* rhombohedral CdCoS2 in R3m: optB88-vdW heat of formation -0.4 eV atom⁻¹
* cubic rubidium cadmium fluoride in Pm-3m: DFT (PBE) heat of formation -2.4 eV atom⁻¹
* orthorhombic MnFeNi2 in Pmmm: RPBE (remark: doubtful: it includes the strain energy of another functional's geometry) heat of formation 0.0 eV atom⁻¹
* Ti4Al2CO in P-3m1: DFT (PBE) (remark: doubtful: it includes the strain energy of another functional's geometry) heat of formation -1.1 eV atom⁻¹
* monoclinic Ge8S3Se3Te2 in Pm: revTPSS (remark: doubtful: it includes the strain energy of another functional's geometry) heat of formation -0.2 eV atom⁻¹
* orthorhombic Mn3Co4Ni in Amm2: SevenNet-l3i5 (machine-learned potential) heat of formation 0.0 eV atom⁻¹
* B1 zirconium nitride: PBE+SOC heat of formation -2.0 eV atom⁻¹ [observed: formation enthalpy -87 kcal/mol, or -1.89 eV/atom (298 K)]
* rhombohedral Pb2HgB2O6 in R-3m: DFT (PBEsol) (remark: doubtful: it includes the strain energy of another functional's geometry) heat of formation -1.5 eV atom⁻¹
* Au2ScGaO4 in P-3m1: r2SCAN+D3(BJ) heat of formation -1.9 eV atom⁻¹
* orthorhombic ZrHfO4 in P21212: SevenNet-l3i5 (machine-learned potential) heat of formation -3.4 eV atom⁻¹
* trigonal TaSiC2 in P3m1: r2SCAN meta-GGA heat of formation -0.2 eV atom⁻¹
* triclinic Tl2VI6O18 in P-1: PBE+U heat of formation -1.1 eV atom⁻¹
* trigonal AgGaSeTe in P3m1: DFT-LDA (remark: doubtful: it includes the strain energy of another functional's geometry) heat of formation 0.0 eV atom⁻¹
* tetragonal Ba4HfSnZr2O12 in P4/mmm: DFT (PBEsol) heat of formation -3.2 eV atom⁻¹
* monoclinic Pd2CoNiSn2Si2 in Pm: DFT (PBEsol) heat of formation -0.4 eV atom⁻¹
* rhombohedral HfNb3N4 in R-3m: DFT (PBEsol) heat of formation -1.4 eV atom⁻¹
* orthorhombic PdSeS in Pca21: DFT (PBE) (remark: doubtful: it includes the strain energy of another functional's geometry) heat of formation -0.2 eV atom⁻¹
* Au2Ni2In in P3m1: PET-OMat-S (machine-learned potential) heat of formation 0.2 eV atom⁻¹
* orthorhombic ScB3P4 in Amm2: DFT-LDA (remark: doubtful: it includes the strain energy of another functional's geometry) heat of formation 0.3 eV atom⁻¹
* orthorhombic GeSb2STe3 in Imm2: SevenNet-0 (machine-learned potential) heat of formation 0.0 eV atom⁻¹
* hexagonal La2NiGe3 in P6/mmm: DFT (PBE) heat of formation -0.8 eV atom⁻¹
* monoclinic TaBiP2O10 in Pm: DFT (PBEsol) (remark: doubtful: it includes the strain energy of another functional's geometry) heat of formation -1.6 eV atom⁻¹
* rhombohedral ScBN2 in R-3m: SevenNet-0 (machine-learned potential) heat of formation -0.4 eV atom⁻¹
* tetragonal PbCaZr2O6 in I-42m: SCAN (remark: doubtful: it includes the strain energy of another functional's geometry) heat of formation -3.2 eV atom⁻¹